Simulation summary

HSE06+TS (on r2SCAN+rVV10's structures) run on Sb4Se3S3 (space group Pmc21), scheme: MBD-FI, parts: chains finished: binding energy of chains in HSE06+TS = 412 meV/Å